DFT results

Task: estimate the HSE06 result for Cu2CdSiS2Se2 in #42 (under 1 GPa).
Answer: lowest zone-center optical phonon frequency (negative if imaginary) 53.23 cm-1

Q: What does r²SCAN give for In3GaAl3As7 in R3m (remark: without LO-TO splitting)?
A: The highest-frequency Γ mode without LO–TO splitting is 379 cm-1.

Task: estimate the HSE06 result for Pt3Si in #140.
Answer: calculated energy gap 0.00 eV

Task: estimate the r²SCAN result for AgNb3O8 in #15.
Answer: lowest zone-center optical phonon frequency (negative if imaginary) 59.28 cm-1

Q: What does rSCAN give for Rb2CsKAg4Te4 in #12 (remark: doubtful: it includes the strain energy of another functional's geometry)?
A: The mixing enthalpy with respect to P-3m1 RbKAg2Te2 and P-3m1 RbCsAg2Te2 is 8.289 meV per atom.

Task: estimate the r²SCAN result for ScCuSTe in #12.
Answer: ΔH_f -1.21 eV per atom

Q: What does r²SCAN give for YScGeO5 in #15?
A: The ΔH_f is -3.11 eV per atom.

Q: What does SG4 give for Ta2Nb7 in #12?
A: The D(E) averaged from about 0.4 eV below to about 0.4 eV above E_F is 1.376 states/eV per atom.

Q: What does GGA-PBEsol give for Cs2CuPbF6 in #225?
A: The V/N is 17.7 A^3/atom.

Q: What does PET-MAD-S 1.6 (machine-learned potential) give for BaGa2Po4 in I422?
A: The V/N is 38.0 A^3/atom.

Task: estimate the HSE06 result for VNbSiGe in #25.
Answer: lowest zone-center optical phonon frequency (negative if imaginary) 153.0 cm-1

Q: What does GGA-PBEsol give for LiScRhP in F-43m?
A: The ΔH_f is -0.91 eV per atom.

Q: What does GGA-PBEsol give for TiCrRu5Ir in #38 (under 8 GPa)?
A: The lowest zone-center optical phonon frequency (negative if imaginary) is 114.5 cm-1.

Task: estimate the LDA (VWN) result for infinite-layer LaNiO2 (-3% biaxial strain parallel to (100)).
Answer: calculated energy gap 0.00 eV

Q: What does r2SCAN+rVV10 give for K2TeO4 in #139 (fixed Rb2TeO4 cell)?
A: The calculated energy gap is 1.57 eV.

Task: estimate the GGA-PBEsol result for half-Heusler HfNiPb.
Answer: Voigt–Reuss–Hill shear modulus 72.35 GPa, Young's modulus (Voigt–Reuss–Hill average) 183.1 GPa, second-order elastic constant C11 239.2 GPa, second-order elastic constant C12 75.20 GPa and second-order elastic constant C44 66.55 GPa

Q: What does r²SCAN give for MgLaNi2Ge2 in #164 (fixed MgLaNi2Si2 cell)?
A: The ρλ along the c-axis is 17.89 10⁻¹⁶ Ω m².

Task: estimate the PET-MAD-S 1.6 (machine-learned potential) result for Mg3Zn2STe4 in #8.
Answer: V/N 29.2 A^3/atom

Q: What does r2SCAN+D3(BJ) give for Sc2ZnO4 in R3m?
A: The conduction-band effective mass is 0.79 m₀.

Task: estimate the LDA result for Cu2CaGeS2Te2 in #42 (remark: doubtful).
Answer: conduction-band effective mass 0.16 m₀

Task: estimate the SevenNet-l3i5 (machine-learned potential) result for V2Pt3Zn in #123 (+0.75% [001] uniaxial strain).
Answer: V/N 14.4 A^3/atom

Task: estimate the TPSS result for Co3PtN in #221.
Answer: magnetic moment per atom 1.03 Bohr magnetons per atom

Q: What does r2SCAN+D3(BJ)-ATM+SOC give for α-Bi2SeO5 in Aem2 (+1.6% biaxial strain in the (100) plane)?
A: The calculated energy gap is 2.91 eV.

Q: What does GGA-PBEsol give for AgNaSn2Cl6 in #146?
A: The ΔH_f is -1.08 eV per atom.